Computed values

crystal & functional & remark & segregation energy from the Cu lattice interior, most stable bulk site as reference (negative = stable segregation) [eV] \\
\hline
C diffusion along the Σ7 (111) twist grain boundary in fcc Cu & RPBE & the same calculation in r2SCAN missed its lab check & -0.45 \\